crystal & case & theory & remark & result \\
\hline
amorphous SiO₂ with a surface OH concentration of 4.1 per nm² & reaction O-Si(SiCl3)Cl2* + H2O → O-Si(SiCl3)Cl(OH)* + HCl (co-reactant's ligand exchange; following O-H* + Si2Cl6 → O-Si(SiCl3)Cl2* + HCl; the grafted Si is bonded to one O of the surface; SiCl3 = trichlorosilyl), slab model with a 1.45 nm² lateral cell & RPBE//r2SCAN+rVV10 & r2SCAN+rVV10 missed its lab check on barriers; a higher saddle may lie on the way; one patch of a glass that a learned potential made & Ea (relative to the adsorbed state) 0.67 eV; ETS − E(separated reactants) 0.47 eV; reverse barrier from the adsorbed products 0.71 eV \\
β-Si₃N₄(0001) bearing 6.0 NH₂ groups and 6.0 NH groups per nm² & reaction N-SiCl3* + N2H4 → N-SiCl2(NHNH2)* + HCl (co-reactant's ligand exchange; following N-H* + SiCl4 → N-SiCl3* + HCl; the grafted Si is bonded to one NH of the surface), slab model with a 1.50 nm² lateral cell & RPBE//r2SCAN+rVV10 & r2SCAN+rVV10 missed its lab check on barriers & Ea (relative to the adsorbed state) 0.61 eV; ETS − E(separated reactants) 0.75 eV \\
H-terminated Si(111) with one H per top-layer Si atom & etch step (*Si)SiH(OH)2 → *SiH + Si(OH)2(g) (Si(OH)2 leaving), periodic surface cell, 1.15 nm² in area & r2SCAN+rVV10 & this method missed its lab check on barriers & Ea 2.13 eV; reverse barrier from the adsorbed products 0.54 eV \\
chlorine-terminated Si(001)-2×1 surface with one germanium atom just beneath the reaction site & reaction H2(g) + Cl* → H* + HCl(g) (exchange with a surface group; the two bonds swap partners) at a surface Si atom, slab model with a 2.36 nm² lateral cell & ωB97M-V//r2SCAN+rVV10 with a CCSD(T) cluster correction & not checked against measurements & Ea (relative to the adsorbed state) 2.19 eV; ETS − E(separated reactants) 2.16 eV; reverse barrier from the adsorbed products 1.59 eV \\
hydroxylated monoclinic HfO₂(1̄11) with 2.3×10¹⁴ cm⁻² terminal and 2.3×10¹⁴ cm⁻² bridging OH groups & reaction O-H* + Hf(NEtMe)4 → O-Hf(NEtMe)3* + HNEtMe (first ligand exchange), slab model with a 1.31 nm² lateral cell & r2SCAN+rVV10 & this method missed its lab check on barriers; a lower path may exist & Ea (relative to the adsorbed state) 0.18 eV; ETS − E(separated reactants) -2.46 eV; reverse barrier from the adsorbed products 0.78 eV \\
(2×1)-O/W(110) with 1/2 ML of O at 3-fold sites & reaction BuSH → SBu* + H* (by S-H scission, with the H going to the surface's O; BuSH = butanethiol), 1.13 nm² of surface per supercell & r2SCAN+rVV10 & this method missed its lab check on barriers & activation energy Ea referenced to the adsorbed state 0.40 eV; energy of the transition state with respect to the separated reactants -1.00 eV \\
OH-terminated amorphous Ta₂O₅ (4.7 OH nm⁻²) & reaction O-H* + SiMe3(NMe2) → O-SiMe3* + HNMe2 (SiMe3(NMe2) = (dimethylamino)trimethylsilane), 1.27 nm² of surface per supercell & HSE06-D3(BJ)//r2SCAN+rVV10 & r2SCAN+rVV10 missed its lab check on barriers; a lower path may exist; one patch of a glass that a learned potential made; the slab has a lower form & activation energy Ea referenced to the adsorbed state 0.60 eV; energy of the transition state with respect to the separated reactants -0.84 eV \\